HSE06 gives niobium substituting for germanium in Ge4Se3S (P-1) (an ordered alloy, on the 2i site with 1 S + 2 Se neighbours at a mean 2.53 Å) a zero-phonon line energy E_ZPL for capture of an electron by the defect with charge +1 of 0.88 eV, a reorganization energy for electron capture by the q = +1 defect of 0.57 eV and a classical CC-diagram barrier to nonradiative electron trapping by a defect of charge +1 of 0.04 eV.